First-principles data

tetragonal Mg2SeTe in I-42d, no. 122, (1 1 0) facet, 13.1 Å film by HSE06 hybrid DFT => surface energy 0.40 J/m2
orthorhombic V3Ir5 in Amm2, no. 38, Pd_{Ir} defect (site 2 of 3), 1 in 20 by r2SCAN meta-GGA => density of states within about 0.4 eV of the Fermi level 0.783 states/eV per atom
tetragonal W2Al5 in P4/mbm, no. 127 by HISS => calculated band gap 0.00 eV
monoclinic Ni4Au in C2/m, no. 12 by EAM (force field) => volume 12.2 Å³/atom
trigonal InGaSSe in P3m1, no. 156, sheet, 4 layers by rVV10 => cleavage energy 0.34 J/m2
trigonal VMo2TaS8 in P3m1, no. 156 by r2SCAN+D3(BJ) => lattice constant a 3.211 Å, lattice constant c 24.44 Å
Na2NiPbO4 in P2/m, neutral Pb-on-Ni antisite, 32-atom cell, from the pure elements by r2SCAN meta-GGA => formation energy 1.76 eV
tetragonal Sc4AsSe3 in I4/mmm, no. 139 by r2SCAN meta-GGA => density of states within about 0.4 eV of the Fermi level 0.506 states/eV per atom